Relaxed structures from a DFT study of Ca on Ga's site next to In on Ga's site in Ga2O3 (C2/m); on the Ga site with 6 O at a mean 2.00 Å and the Ga site with 6 O at a mean 2.00 Å

They can include metastable forms, forms that only their symmetry keeps from distorting, and reference structures, such as a clean host or a free molecule. Many lattices were held, and may come from another functional. Learned potentials proposed many of the starting structures, and made any amorphous part.

A supercell with the defect (1 Ca, 66 Ga, 1 In and 102 O atoms, net moment 1 μB), relaxed in HSE06:
170
Lattice="-3.3507 -4.5598 -11.2842 -1.3888 -12.1593 5.641 -10.8679 6.0797 -5.6454" pbc="T T T"
Ga -13.523 1.508 -15.269
O -13.03 -4.572 -13.502
O -13.066 -1.516 -13.497
O -13.049 1.52 -13.5
Ga -10.171 -3.048 -12.952
Ga -10.168 -0.005 -12.955
O -9.173 -4.56 -12.67
O -9.193 -1.528 -12.648
Ga -13.391 -6.086 -12.341
Ga -13.376 -3.05 -12.349
Ga -13.398 0.006 -12.339
O -11.502 -6.099 -11.657
O -11.511 -3.041 -11.663
O -11.505 0.003 -11.659
O -5.382 -4.56 -11.647
O -13.567 -7.61 -10.939
O -7.43 -6.08 -10.939
O -13.564 -4.567 -10.944
O -7.443 -3.055 -10.911
O -13.55 -1.527 -10.947
Ga -11.728 -10.662 -10.259
Ga -11.693 -4.542 -10.257
Ga -11.682 -1.509 -10.251
Ga -11.699 -7.592 -10.231
Ga -5.553 -6.086 -10.224
Ga -5.53 -3.05 -10.24
Ga -11.683 1.524 -10.24
O -9.798 -4.528 -9.969
Ga -8.851 -9.153 -9.857
O -3.644 -6.092 -9.906
O -9.789 -1.513 -9.918
O -9.781 1.508 -9.923
O -9.762 -7.586 -9.817
Ga -8.77 -6.014 -9.652
Ga -8.796 -3.029 -9.622
Ga -8.805 -0.006 -9.593
O -12.043 -12.166 -9.078
O -12.079 -9.15 -9.128
O -5.915 -7.618 -9.054
O -12.083 -6.05 -9.127
O -5.845 -4.555 -9.098
O -12.061 -3.019 -9.095
O -5.875 -1.546 -9.064
O -12.047 0.009 -9.085
O -12.025 3.047 -9.077
O -8.281 -9.448 -8.066
O -8.199 -5.815 -7.962
O -8.361 -2.956 -7.855
O -8.355 -12.217 -7.806
O -8.334 0.023 -7.834
Ga -5.438 -13.683 -7.3
Ga -5.412 -10.658 -7.289
Ga -11.684 -9.143 -7.345
Ga -5.357 -7.62 -7.295
Ga -11.675 -6.041 -7.34
Ga -5.449 -4.544 -7.32
Ga -11.605 -3.013 -7.317
Ga -5.436 -1.523 -7.29
Ga -11.591 0.017 -7.309
Ga -11.566 3.048 -7.307
O -10.569 -10.613 -7.067
O -10.82 -7.6 -7.11
O -10.636 -4.541 -7.06
O -4.435 -12.175 -7.021
O -4.397 -9.157 -7.038
O -4.448 -6.058 -7.008
O -4.439 -3.035 -7.015
O -10.613 -1.498 -7.015
O -10.593 1.524 -7.012
O -10.581 4.563 -7.019
Ca -8.71 -7.577 -6.767
Ga -8.67 -13.737 -6.666
Ga -8.706 -4.484 -6.714
Ga -2.549 -3.045 -6.681
Ga -8.695 -1.483 -6.676
Ga -8.678 1.534 -6.679
Ga -8.693 -10.787 -6.55
O -6.766 -13.698 -5.989
O -6.759 -10.702 -6.008
O -12.937 -9.148 -5.986
O -6.615 -7.743 -5.962
O -12.94 -6.051 -5.975
O -6.772 -4.422 -6.036
O -6.774 -1.479 -5.999
O -6.772 1.531 -6.004
O -8.929 -5.882 -5.271
O -2.69 -4.555 -5.293
O -8.858 -2.965 -5.288
O -2.701 -1.516 -5.274
O -8.84 0.022 -5.277
O -8.835 3.036 -5.282
O -8.835 -12.235 -5.231
O -8.809 -9.321 -5.237
Ga -6.899 -12.206 -4.566
Ga -6.901 -9.184 -4.588
Ga -13.06 -7.597 -4.599
In -6.927 -6.078 -4.581
Ga -6.935 -2.98 -4.61
Ga -6.937 0.023 -4.599
Ga -6.948 3.041 -4.595
O -5.008 -15.204 -4.271
O -4.99 -12.183 -4.262
O -11.136 -7.609 -4.294
O -11.211 -4.515 -4.25
O -5.009 -3.029 -4.25
O -11.189 -1.498 -4.252
O -5.027 0.013 -4.266
O -11.161 1.521 -4.261
O -4.98 -9.15 -4.224
O -4.883 -6.083 -4.2
Ga -4.008 -13.7 -3.968
Ga -3.998 -10.668 -3.961
Ga -10.158 -9.14 -3.984
Ga -3.971 -7.637 -3.963
Ga -10.228 -6.038 -3.985
Ga -3.98 -4.528 -3.968
Ga -10.184 -3.019 -3.989
Ga -4.036 -1.502 -3.982
Ga -10.17 0.002 -3.978
Ga -10.163 3.037 -3.985
O -7.226 -10.699 -3.422
O -7.35 -7.751 -3.367
O -7.311 -4.398 -3.375
O -7.268 -1.482 -3.436
O -7.288 1.53 -3.437
O -3.552 -13.688 -2.193
O -3.558 -10.655 -2.181
O -9.742 -9.125 -2.203
O -3.554 -7.618 -2.176
O -9.719 -6.07 -2.22
O -3.537 -4.541 -2.196
O -9.721 -3.037 -2.217
O -3.56 -1.513 -2.215
O -3.574 1.502 -2.199
Ga -6.815 -1.517 -1.667
Ga -6.81 -10.649 -1.647
Ga -6.822 -7.624 -1.628
Ga -6.823 -4.523 -1.645
O -5.826 -12.17 -1.357
O -5.844 -6.072 -1.412
O -11.968 -4.561 -1.379
O -5.823 -9.132 -1.332
O -5.817 -3.023 -1.305
Ga -10.062 -7.596 -1.072
Ga -3.917 -6.083 -1.077
Ga -10.056 -4.553 -1.062
Ga -3.896 -3.021 -1.068
Ga -3.932 -12.169 -1.026
Ga -3.925 -9.13 -1.025
Ga -3.915 -0.011 -1.046
O -8.182 -7.607 -0.362
O -8.155 -4.553 -0.355
O -2.055 -9.098 -0.344
O -2.044 -6.067 -0.344
O -2.026 -3.033 -0.346
O -10.239 -6.095 0.338
O -4.078 -4.557 0.309
O -4.106 -10.623 0.382
O -4.11 -7.57 0.386
Ga -2.191 -4.554 1.048
Ga -2.232 -10.624 1.066
Ga -2.227 -7.59 1.056
O -6.464 -6.119 1.315
O -6.43 -9.111 1.394
Ga -5.44 -10.627 1.675
Ga -5.432 -7.603 1.701
O -2.539 -12.163 2.212
O -2.586 -9.098 2.223
O -2.589 -6.049 2.233
Ga -2.089 -12.157 3.983
